Simulation summary

| Crystal | Symmetry | System | Functional | Result |
|---|---|---|---|---|
| Al2 Ga5 P3 Sb4 | No. 160 | at 1.5 gigapascals | PBE0 | calculated VBM–CBM gap 0.81 eV |
| Al3 In4 P6 Sb1 | No. 8 | +4.5% shear, axes [001] and [010] | DFT-HSE06 | calculated minimum direct band gap 1.727 eV; ΔE vs. the undeformed cell 7.266 meV per atom; shear stress 2.118 GPa |